Computed values

- bare molybdenum(110), MoCl5 adsorbed on a full inhibitor layer of diethyl sulfide (bound by Et2S → C2H5S* + C2H5*; 2.6 per nm²), less one molecule per cell,, supercell area of 1.54 nm²: r2SCAN+rVV10 (remark: the reference layer relaxed to a lower form) shortest distance from the molecule's Cl to the surface's Mo 2.49 angstrom, minimum distance between molybdenum atoms of the molecule and surface molybdenum atoms 2.55 angstrom, vertical position of the precursor's Mo atom relative to the topmost non-hydrogen atom of the unperturbed layer, positive above -1.7 angstrom, q_Bader of the adsorbed molecule -2.00 e